First-principles data

When the Cr_Zn defect in wurtzite ZnO (defect conc. 1E20/cm3, q = +1, 3 unpaired e⁻, excl. free-carrier scattering) is calculated with HSE06 (partly with r2SCAN force constants) + T-matrix and Boltzmann transport (remark: the same calculation in r2SCAN missed its lab check on dopants that give free carriers; leaves out scattering by the defect's spin or reorientation), the mean phonon-defect scattering rate from the mass change alone (1.5 THz) is 0.034 ns⁻¹, the mean phonon-defect scattering rate from the mass change alone (2 THz) is 0.12 ns⁻¹, the mean phonon-defect scattering rate from the mass change alone (3 THz) is 1.4 ns⁻¹ and the mean phonon-defect scattering rate from the mass change alone (4 THz) is 3.5 ns⁻¹.